First-principles data

a single Sn adatom on Au(100) by r2SCAN+rVV10 → closest Au separation at the diffusion saddle point (lowest-barrier hop) 2.60 Å, height above the topmost atom of the clean surface at the saddle point of the lowest-barrier hop 2.01 Å, Bader charge at the transition state for the most favourable hop 0.72 e, magnitude of the Hirshfeld atomic spin population N↑ − N↓ of the adatom at the easiest hop's saddle point 0.00 μB